Computed values

Task: estimate the PBEsol result for Cd2 O6 Sn1 Ti1 in R3, rhombohedral.
Answer: static dielectric constant κ 17.5

Q: What does PBE give for Cd3 Li4 P4 Zn1 in P-43m, cubic (remark: doubtful)?
A: The static dielectric constant κ is 19.4.

Q: What does PBEsol give for F12 In1 Sc1 Y2 in I-42m, tetragonal?
A: The static dielectric constant κ is 8.4.

Q: What does PBE give for Be2 Se3 Te1 Zn2 in Pmm2, orthorhombic?
A: The static dielectric constant κ is 9.8.

Q: What does PBEsol give for Mg2Zn3O5 in R3m (remark: doubtful)?
A: The static dielectric constant κ is 8.1.

Task: estimate the PBEsol result for Al3SbAs2 in Cmc21.
Answer: static dielectric constant κ 12.3

Task: estimate the r²SCAN result for Cu4BrCl3 in P-43m (remark: doubtful).
Answer: static dielectric constant κ 7.1

Q: What does PBE give for KBiO3 in R-3?
A: The static dielectric constant κ is 9.9.

Task: estimate the PBE+D3(BJ) result for Au2 Br1 Cl1 in I-4m2, tetragonal.
Answer: static dielectric constant κ 6.0

Q: What does PBE give for C2 Si1 Ti1 in P63mc, hexagonal (remark: doubtful)?
A: The static dielectric constant κ is 19.3.

Task: estimate the PBE+D3(BJ) result for hexagonal H2CdO2.
Answer: static dielectric constant κ 7.9

Task: estimate the LDA result for S1 Se2 Te1 Zn4 in I-42m, tetragonal.
Answer: static dielectric constant κ 10.3